With GW (G0W0@PBEsol), we obtain for Si2CO6 (space group C222) a calculated Eg of 8.85 eV.
Calculations on a (001)-oriented film of In (t ≈ 11 Å, outermost In atoms replaced with Sn) with PBEsol yield a calculated Eg of 0.00 eV.